First-principles data

The (001) surface of Re2Ga3 [I4/mmm] (slab: large) was studied in RPBE, where its RPBE-calculated hydrogen adsorption energy ΔE_H* equals 0.34 eV.

Within r²SCANh, Mg15BAsS15 [#160] is found to have a calculated band-gap energy of 3.13 eV.

The (010) facet of PaInO4 [#13] was studied in r2SCAN meta-GGA, where its surface formation energy equals 1.09 J/m2.

Within r2SCAN meta-GGA, Hf10C6As5 [#194] is found to have a calculated band-gap energy of 0.00 eV.

Zr2Si2SbSe [P4/nmm] was studied in r2SCAN meta-GGA, where its calculated band-gap energy equals 0.00 eV.

Within r2SCAN meta-GGA, a neutral W vacancy in α-WB [I41/amd] is found to have a vacancy-induced change in total magnetic moment of 0.00 Bohr magnetons.

ScMg2CuTe4 [#82] was studied in r²SCAN+rVV10, where its modulus of rigidity (G) equals 12 GPa and its Young's modulus (Y) equals 32 GPa.

Within the study of adsorption in HSE06 (starting from r²SCAN's structures), the (0001) facet of In2Mo2C [#194] is found to have an E_ads(C) from HSE06 of 3.98 eV, an E_ads(O) from HSE06 of 0.30 eV and an E_ads(C) − E_ads(O) (HSE06) of 3.68 eV.